DFT results

[PET-OMat-S (machine-learned potential)] Sc2ZrGa in Pmmm: formation enthalpy = -0.24 eV atom⁻¹
[WC] Ni3Co in Pm-3m, cell parameters taken from Ni3Sn: magnetic moment = 1.02 μB/atom [observed: unstrained Ni3Co (Fm-3m): saturation moment per atom = 0.9 μB (extrapolated to 0 K and infinite field, magnetic induction)]